Crystal  Case  Method  Remark  Result
the product complex of the gas-phase ligand exchange NbF5 + Al(N(CH3)2)3 → Nb(N(CH3)2)F4 + Al(N(CH3)2)2F  singlet  ωB97M-V//ωB97X-D3(BJ)  not checked against measurements  H(298 K) − ΣH(free reactants, 298 K) -241.4 kJ/mol
amorphous indium gallium zinc oxide with an atomic ratio of In:Ga:Zn = 2:1:2  O atom (bonded to 1 In and 3 Zn; 3.28 Å from the defect) at interstitial H (charge -1; as a hydroxyl; nearest metals Zn at 2.4 Å, Ga at 2.5 Å, Ga at 2.6 Å, In at 2.8 Å and Ga at 2.8 Å)  HSE06 on r²SCAN geometries  such values missed their lab check; a learned potential made the glass; the structure isn't a minimum in HSE06; it may ionize in a larger cell; metals trap two of the electrons, and in HSE06 such forms are almost never as stable as charge +1; includes a lasting rearrangement of the glass  ¹⁷O quadrupole coupling constant (C_Q) -2.42 MHz
PhEt adsorbed on Mo(110) precovered with 8.0 O per nm²  1.12 nm² cell, PhEt: ethylbenzene  optB88-vdW//rev-vdW-DF2  the same calculation in rev-vdW-DF2 missed its lab check on clean surfaces; the layer rearranges into a higher form than its reference, and a lower one may exist  ΔE_ads (negative for stable adsorption) -1.95 eV; shift in adsorption energy vs. the clean surface (positive if weaker) 0.53 eV
the reaction Ru(CH2CHCH2)2* → Ru(CH2CHCH2)(CH2CCH2)* + H* on Ru(0001)  -  harmonic transition-state theory on rev-vdW-DF2  this method missed its lab check on barriers; the barrier may be far too high, as the path may not begin at the reactant's lowest pose  log10(k1/s⁻¹), forward step, T = 200 °C 7.7; log10(k1/s⁻¹), forward step, T = 300 °C 8.7; log10(k1/s⁻¹), forward step, T = 400 °C 9.4; log₁₀(k_−1/s⁻¹), reverse step, per site with θ = 1 for each reacting adsorbate, T = 300 °C 4.2
gas-phase electron-impact dissociative ionization GaCl2(OSiH3) + e⁻ → SiH3O⁺ (rearranged) + GaCl2 + 2e⁻  -  CCSD(T)//ωB97X-D3(BJ)  not checked against measurements  thermodynamic threshold energy at 0 K 10.73 eV
glassy In2O3  In atom (bonded to 5 O; 2.79 Å from the defect) at interstitial H (charge -1; as H on metal; nearest metals In at 1.8 Å, In at 2.2 Å, In at 2.8 Å, In at 3.4 Å and In at 3.5 Å)  HSE06 on r²SCAN geometries  such values missed their lab check, which had only other elements; a learned potential made the glass; usually not the lowest form at this charge  indium-115 quadrupolar coupling C_Q 159 MHz
Ta(NH3)F5* → Ta(NH3)F4* + F* on the N-terminated ε-TaN(10-11) surface  -  rev-vdW-DF2  this method missed its lab check  forward activation barrier from the adsorbed reactant 0.27 eV
e + MoO(OH) → OH + MoO+ + 2e (dissociative ionization, gas phase)  -  PBE0-D3(BJ)//ωB97X-D3(BJ)  not checked against measurements; a ground state's spin is unsure  thermodynamic threshold energy at 0 K 12.45 eV
amorphous HfO2 with a surface OH density of 6.7 nm⁻²  C atom (bonded to H and 2 C) of intact adsorbed hexafluoroacetylacetone (enol), at a coverage of 0.84/nm²  r²SCAN+rVV10  one small patch, and a learned potential made the glass; at best metastable, as a reacted form is lower; a bond of the surface opens  d_C-H 1.08 Å; smallest bond length d(C–C) 1.34 Å; longest C–C bond 1.49 Å; vertical position with respect to the top non-H surface atom prior to adsorption 0.0 Å
complexation reaction [LaF3(H2O)5] + F⁻ → [LaF4(H2O)3]⁻ + 2 H2O in water  -  ωB97M-V/C-PCM//B3LYP-D4 with no outer waters  the same calculation in ωB97M-V/SMD missed its lab check  common logarithm of the equilibrium binding constant at 25 °C 11.9
glassy InGaZnO4  O atom (bonded to 3 In and 1 Zn; 3.15 Å from the defect) at interstitial H (charge -1; as a hydroxyl; nearest metals Ga at 2.4 Å, In at 2.5 Å, In at 2.7 Å, In at 2.9 Å and In at 3.1 Å)  HSE06 on r²SCAN geometries  such values missed their lab check; a learned potential made the glass; metals trap two of the electrons, and in HSE06 such forms are almost never as stable as charge +1; includes a lasting rearrangement of the glass  ¹⁷O quadrupole coupling constant (C_Q) -1.79 MHz
clean RuAl(110)  surface Ru atom (bonded to 6 Al and 4 Ru, and to Mo of the adsorbate; level with the adsorbate-free surface's top heavy atom) beside reacted MoOCl4 (split into Cl3MoO (on Al and Ru) and Cl (on Al and Ru)), at a coverage of 1.00/nm²  r²SCAN on r²SCAN+rVV10 geometries  other products may be lower  ground-state partial charge on Ru from Bader analysis -1.54 e; final-state Bader charge of Ru, including the core-hole charge -1.52 e
interface-adjacent O vacancy for o-Hf0.5Zr0.5O2(100) on a-SiO2  interface 1, 1.8 Å deep in orthorhombic Hf0.5Zr0.5O2, 2 bonds to Hf and 1 to Zr  DFT-HSE06  one site in one model; a metastable level; this method missed its lab check; includes rebonding  vertical level above valence band of orthorhombic Hf0.5Zr0.5O2 (charge +1 to 0) 5.51 eV; lattice relaxation energy following the vertical +1 → 0 transition 1.52 eV; vertical level above valence band of orthorhombic Hf0.5Zr0.5O2 (charge 0 to +1) 2.94 eV; lattice relaxation energy following the vertical 0 → +1 transition 1.05 eV; 1D configuration coordinate offset ΔQ, charge states +1/0 14.0 amu^½ Å
single Zn-for-Rh substitution 0.5 Å deep in Si-terminated RhSi(011) (MnP prototype)  shortest axis b, longest axis c  rev-vdW-DF2  -  height of the zinc atom over the uppermost atoms of the pristine surface -0.28 Å; deviation of the zinc atom from the regular lattice position 0.29 Å; nearest-neighbor Zn–Si distance 2.44 Å; nearest-neighbor Zn–Rh distance 2.72 Å; Bader effective charge of Zn 0.25 e; maximum relaxation distance of any host atom 0.21 Å
the gas-phase reaction WBr4 + NH3 → WBr3(NH2) + HBr  -  ωB97M-V//PBE0-D3(BJ)  not checked against measurements; the barrier from the reactants' complex may be much higher  enthalpy of activation, ΔH‡, at T = 298 K for a single step, with separated reactants as the zero of enthalpy 52.8 kJ/mol; single-step activation free energy from separated reactants at 298 K and 1 bar 92 kJ/mol; single-step activation free energy from separated reactants at 500 K and 1 bar 119 kJ/mol; single-step activation free energy from separated reactants at 700 K and 1 bar 145 kJ/mol
Si(100)-(2×1) with two H atoms per dimer, one at each end  C atom (in C3H9HfO3; bonded to 3 H and O; one of 3 alike) of the adsorbed product of the step Si-H* + Hf(OMe)4 → Si-Hf(OMe)3* + MeOH, at a coverage of 0.85/nm²  HSE06 ΔSCF on r²SCAN+rVV10 geometries  its lab check passed, but had no case like this; the product may have lower forms  EB(C 1s) (adsorbate-free surface E_vac = 0, calibrated to one experimental line) 291.61 eV